DFT results

Formula  Symmetry  Case  Functional  Formation energy [eV]
Al2Ga2AsPSb2  Pm  neutral Al vacancy (next to 1 As and 3 Sb), 32-atom cell, from the pure elements  DFT-PBE  1.67